KB3N3F [P-6], wavelength: 1550 by at 1550 nm, r2SCAN carried to HSE06's gap by Miller's rule → largest effective NLO coefficient among phase-matching directions at 1550 nm 5.76 pm/V, phase-matched figure of merit d_eff²/n³ at 1550 nm 6.554 pm²/V², d_powder(1550 nm) 4.22 pm/V, maximum SHG coefficient d for all-parallel polarizations at 1550 nm 6.11 pm/V
beta-silicon nitride by HSE06 → computed bandgap energy 5.79 eV; vs experiment: Si3N4 (amorphous): band gap 5.0 eV (298 K)
Ca3YS4 [I4/mmm] by PBEsol → total magnetic moment per atom 0.00 μB/atom
Mg₂GeTe₄ [Pnma, #62] by r2SCAN → density 4.86 g/cm3, cohesive energy of the solid 2.95 eV per atom
LuGeF₇ [P2₁/c, #14] by r2SCAN → static dielectric constant κ 6.7
AsO₂ (arsenic dioxide) [Pnma, #62] by HSE06 → computed minimum direct band gap 5.88 eV, density 4.04 g/cm3, E_hull (compound itself excluded from the hull) 1 meV/atom
MgCd2TeO6 [P21/c] by r2SCAN+rVV10 → V/N 11.4 Å³ per atom
Ti₃Ni₄P₄ [Pm, #6] by r2SCAN → computed bandgap energy 0.00 eV
FeNiPt₂ [P4/mmm, #123] by r2SCAN → density 15.49 g/cm3, E_hull (compound itself excluded from the hull) -25 meV/atom, cohesive energy of the solid 5.47 eV per atom, N(EF) 0.54 per eV per atom; vs experiment: density 15.39 g/cm³ (ferronickelplatinum)
Ba₃CdIn₂ [P3̄m1, #164], pair: Cd In by a learned potential → energy cost of the most favorable two-atom site exchange (ML potential) -0.03 eV, ML-potential energy of the most stable other small-cell ordering relative to this one -12 meV/atom
Ba₃InS₄Cl [I4/mcm, #140] by r2SCAN+rVV10 → highest Γ-point phonon frequency without LO–TO splitting 358 cm⁻¹, wavenumber of the most intense Raman band in the 120–400 cm⁻¹ region 358 cm⁻¹, scattering efficiency S of the strongest band at Raman shifts from 120 to 400 cm⁻¹ 300.5 10⁻⁹ per cm and steradian, total Raman dS/dΩ (non-LO modes, 120–400 cm⁻¹) 621.0 10⁻⁹ per cm and steradian, peak area of the strongest Raman mode in the 120–400 cm⁻¹ region normalized to the area of the entire spectrum 36 %
Sr₃PdGa₅ [P6̄2m, #189] by PBEsol → total magnetic moment per atom 0.00 μB/atom
YOBr (yttrium oxybromide) [R3̄m, #166], temperature: 300 by Boltzmann equation in r2SCAN+rVV10 → average lattice thermal conductivity at 300 K from the Boltzmann transport equation with r2SCAN 10.85 W/m-K, minimum principal component of κph(300 K) from the BTE at the r²SCAN level 1.50 W/m-K, κL,max/κL,min (r2SCAN+vdW, 300 K) 10.3, mean relative phonon linewidth at 300 K (dispersion-corrected r2SCAN) 1.2 %, wave-like tunneling fraction of the lattice thermal conductivity at 300 K from the Boltzmann transport equation with r2SCAN 1 %
AgMgAlCl₆ [P312, #149] by r2SCAN+rVV10 → lightest principal electron mass 0.40 mₑ, largest principal value of the conduction-band effective mass tensor 0.48 mₑ, conduction-band density of states effective mass 0.42 mₑ, vertical energy gap from the conduction band edge to the next band up 0.76 eV, minimum energy separation to the next conduction band for states near the CBM 0.69 eV, minimum eigenvalue of the hole effective-mass tensor 2.90 mₑ
WO3 [P63] by LDA → density 8.26 g/cm3; vs experiment: WO3 (P21/c): density 7.16 g/cm³
Pt₆In₂B [Fm3̄m, #225], wavelength: 633, thickness: 10 by PBEsol, for the best-conducting or the mean polarisation → lowest plasmon excitation energy (polarization-averaged or polarized along the best-conducting direction) 18.14 eV
NbON (niobium oxynitride) [Pca2₁, #29] by r2SCAN → ΔEf -1.95 eV per atom
CoTeSeCl [C2/m, #12] by r2SCAN+rVV10 → ΔEf -0.48 eV per atom
Al₂S₃ (aluminium sulfide) [R3̄c, #167] by r2SCAN (remark: without LO-TO splitting) → highest phonon wavenumber at q = 0 (without LO–TO splitting) 411 cm⁻¹
BaAl4 [I4/mmm] by r2SCAN+rVV10 → V/N 23.4 Å³ per atom
Nb3Bi2 [I4/mmm] by PBEsol → intrinsic resistivity at 300 K 35.1 micro-ohm cm
KIBr₄ [I4/mcm, #140] by r2SCAN+rVV10 → total magnetic moment per atom 0.00 μB/atom
Y₃Se₄ [Pm3̄m, #221] by r2SCAN → ρph(300 K) along the best-conducting direction (r2SCAN) 31.89 micro-ohm cm, ρ_max/ρ_min over crystal directions in r2SCAN 1, r2SCAN electron-phonon resistivity at 77 K in the Ziman approximation 4.76 micro-ohm cm, r2SCAN relative temperature coefficient of the electron-phonon resistivity, d(ln ρ)/dT, at 300 K 0.36 % per K, τ_Drude (300 K, r2SCAN) 11.6 fs, unscreened plasma frequency ωp from the r²SCAN functional 3.64 eV
Ca3Mg2Cu2As4 [P-3m1] by r2SCAN+rVV10 → total magnetic moment per atom 0.00 μB/atom
KIr₂Sb₂ [I4/mmm, #139] by r2SCAN+rVV10 → density 8.97 g/cm3, E_hull (compound itself excluded from the hull) 40 meV/atom, cohesive energy of the solid 4.66 eV per atom, N(EF) 0.33 per eV per atom
Mg₂VN₃ [Cc, #9] by r2SCAN → largest longitudinal piezoelectric stress constant 3.11 C m⁻², maximum longitudinal piezoelectric coefficient d33 34.9 pC/N, maximum piezoelectric voltage constant g33 over all directions 122.0 mV m/N, maximum shear-mode piezoelectric charge constant among all cuts 35.6 pC/N, hydrostatic piezoelectric coefficient dh 18.7 pC/N, maximum longitudinal thickness-mode coupling k_t² 29.1 %
RbBiS₂ [R3̄m, #166] by r2SCAN+rVV10 (remark: without LO-TO splitting) → highest phonon wavenumber at q = 0 (without LO–TO splitting) 257 cm⁻¹
Sn2TaS2 [R3m] by vdW-DF-cx → ΔEf -0.71 eV per atom
NaBi₂InO₆ [P3, #143], temperature: 300 by r2SCAN → r2SCAN Boltzmann-transport lattice thermal conductivity κl along the best-conducting direction at 300 K 2.20 W/m-K, κL (avg., isotopically pure, 300 K, r2SCAN-BTE) 2.08 W/m-K, r2SCAN BTE 4ph share of heat-carrying phonon scattering at T = 300 K 8 %, mean free path above which phonons carry half of the heat at 300 K (Boltzmann transport, r²SCAN) 41.5 nm
TlAu₂Te₂ [I4/mmm, #139] by r2SCAN → density 10.27 g/cm3, E_hull (compound itself excluded from the hull) 144 meV/atom, cohesive energy of the solid 2.75 eV per atom, N(EF) 0.43 per eV per atom
RbZn(SO₄)Cl [P2₁/c, #14] by r2SCAN → computed bandgap energy 5.44 eV
LuAu₂Si₂ [I4/mmm, #139] by r2SCAN → V/N 18.0 Å³ per atom